Computed values

crystal; symmetry; theory; total magnetic moment per atom [μ_B/atom]
rubidium iron molybdate (RbFeMo₂O₈); #164; r2SCAN+U; 0.00
BaCuF6; R-3m; r2SCAN; 0.12
RhAgTeO₆; #163; r2SCAN; 0.00
IrCaO₄; #4; r2SCAN; 0.00